Calculated properties

Crystal & Symmetry & Functional & Result \\
\hline
CH3KO4S & P2_1/c, No. 14 & r2SCAN+rVV10 & K 3p orbital occupancy per atom 6.0; occupied K 3p band centre relative to the VBM -10.76 eV; H 1s orbital occupancy per atom 0.7; occupied H 1s band centre relative to the VBM -4.44 eV; C 2p orbital occupancy per atom 3.0; occupied C 2p band centre relative to the VBM -4.57 eV \\
ordered Hf0.5Zr1.5Pt & P4mm, No. 99 & r2SCAN & Hf 5d orbital occupancy per atom 3.0; centre of gravity of the occupied Hf 5d states with respect to the Fermi energy -2.17 eV; Zr 4d orbital occupancy per atom 3.0; centre of gravity of the occupied Zr 4d states with respect to the Fermi energy -1.99 eV; Pt 5d orbital occupancy per atom 8.9; centre of gravity of the occupied Pt 5d states with respect to the Fermi energy -4.05 eV \\